Simulation summary

At the PBEsol on r2SCAN+rVV10 geometries level, a free-standing (0001) film of 7 cation layers cut from wurtzite (P63mc) AlN (2×2 cell, with 3 × (OH⁻ added on the positive face and H⁺ added on the negative face), doped with 1 Lu for Al per 33 Å² cell, dopants in the middle layers) (remark: not checked against measurements) shows a solution energy (taking up rock-salt LuN and giving off wurtzite AlN) of 2.005 eV per Lu.